Computed values

| Crystal | Space group | Theory | D_calc [g/cm3] | Formation energy with respect to competing phases [meV atom⁻¹] | Cohesive energy [eV per atom] |
|---|---|---|---|---|---|
| AgAuO2 | P21/c | r2SCAN | 9.67 | -45 | 3.22 |